Compound  Symmetry  Case  Theory  Distance from In to its nearest atom (in the bulk, charge 0) [Å]  Löwdin charge of In (in the bulk, charge 0) [e]  Relaxation volume (in the bulk, charge 0) [Å³]
cubic GaP (gallium phosphide)  F-43m, no. 216  In on Ga's site at the P core of the 90° Shockley partial, Burgers vector 1/6⟨112⟩, line along ⟨110⟩, glide plane (111), core structure: glide set, with the double-period reconstruction, one defect per 15.4 Å of line  r²SCAN  2.50  0.32  10.0